optPBE-vdW gives cubic Pd-Cu compound Pd$_{3}$Cu in No. 221 a computed electronic band gap of 0.00 eV. r2SCAN gives Zr2Cu2Ag2InAl in P-4m2 a computed electronic band gap of 0.00 eV.